{"compound": "amorphous 2:3:1 indium-gallium-zinc oxide", "system": "Ga atom (bonded to 4 O; 2.61 Å from the defect) at interstitial H (charge +1; as a hydroxyl; nearest metals Ga at 2.3 Å, Ga at 2.6 Å, In at 2.6 Å, In at 3.0 Å and Ga at 3.0 Å)", "method": "HSE06 on r2SCAN geometries", "remark": "such values missed their lab check; a learned potential made the glass", "gallium-71 quadrupolar coupling C_Q [MHz]": 9.3}
{"compound": "amorphous Ga-Zn oxide (Ga:Zn = 2:1)", "system": "Ga atom (bonded to 4 O; 2.67 Å from the defect) at an O vacancy (charge +2; the missing O was bonded to 3 Ga; nearest metals Ga at 2.3 Å, Ga at 2.4 Å, Ga at 2.7 Å, Zn at 2.9 Å and Ga at 3.1 Å)", "method": "r2SCAN", "remark": "such values missed their lab check; a learned potential made the glass; includes a lasting rearrangement of the glass", "gallium-71 quadrupolar coupling C_Q [MHz]": -20.6, "quadrupolar asymmetry": 0.56}
{"compound": "amorphous Ga2O3 (a-Ga2O3)", "system": "Ga atom (bonded to 4 O at 1.85 to 1.91 Å), melt-quench model no. 8, without defects", "method": "r2SCAN with semicore states", "remark": "such values missed their lab check; a learned potential made the glass", "gallium-71 quadrupolar coupling C_Q [MHz]": 22.4}
{"compound": "amorphous Ga-Zn-O with Ga:Zn = 5:1", "system": "Ga atom (bonded to 4 O; 2.93 Å from the defect) at an O vacancy holding one H (charge -1; as H on metal; the missing O was bonded to 3 Ga; nearest metals Ga at 1.9 Å, Ga at 2.0 Å, Ga at 2.5 Å, Ga at 2.9 Å and Zn at 3.0 Å)", "method": "HSE06 on r2SCAN geometries", "remark": "such values missed their lab check; a learned potential made the glass; metals trap two of the electrons; includes a lasting rearrangement of the glass", "gallium-71 quadrupolar coupling C_Q [MHz]": 12.1}
{"compound": "amorphous In-Ga-O with In:Ga = 1:2", "system": "Ga atom (bonded to 5 O; 3.36 Å from the defect) at an O vacancy (charge 0; the missing O was bonded to 1 In and 2 Ga; nearest metals Ga at 1.6 Å, In at 1.7 Å, Ga at 1.9 Å, Ga at 3.0 Å and Ga at 3.4 Å)", "method": "LAK on r2SCAN geometries", "remark": "such values missed their lab check; a learned potential made the glass", "gallium-71 quadrupolar coupling C_Q [MHz]": 11.9}
{"compound": "amorphous In-Ga-O with In:Ga = 1:5", "system": "Ga atom (bonded to 5 O; 3.82 Å from the defect) at interstitial H (charge -1; as H on metal; nearest metals Ga at 1.5 Å, Ga at 2.3 Å, Ga at 2.9 Å, Ga at 3.3 Å and In at 3.4 Å)", "method": "LAK on r2SCAN geometries", "remark": "such values missed their lab check; a learned potential made the glass; usually not the lowest form at this charge", "gallium-71 quadrupolar coupling C_Q [MHz]": -16.1}
{"compound": "amorphous 1:4:1 indium-gallium-zinc oxide", "system": "Ga atom (bonded to 4 O; 3.06 Å from the defect) at an O vacancy (charge 0; the missing O was bonded to 3 Ga; nearest metals Ga at 2.2 Å, Ga at 2.3 Å, Ga at 2.3 Å, Zn at 2.8 Å and Ga at 3.1 Å)", "method": "HSE06 on r2SCAN geometries", "remark": "such values missed their lab check; a learned potential made the glass; includes a lasting rearrangement of the glass", "gallium-71 quadrupolar coupling C_Q [MHz]": -16.0}
{"compound": "amorphous Ga-Zn oxide (Ga:Zn = 1:1)", "system": "Ga atom (bonded to 4 O at 1.80 to 1.89 Å), defect-free, quenched sample 8", "method": "LAK on r2SCAN geometries", "remark": "such values missed their lab check; a learned potential made the glass", "gallium-71 quadrupolar coupling C_Q [MHz]": -16.8}